Computed values

Within r²SCAN+rVV10, hydroxylated cubic bixbyite In2O3(111) (initial bridging OH density 3.4 nm⁻²) at an adsorbed HF coverage of 1.1 nm⁻² (1.78 nm² cell) (remark: a rebuilt layer, which a real surface needn't reach; from a provisional projection) is found to have a mean ICOHP per F-In bond, added F with 1 In neighbors of -4.40 eV and a mean BO(F–In) by ICOBI, added F bonded to 1 In of 0.43.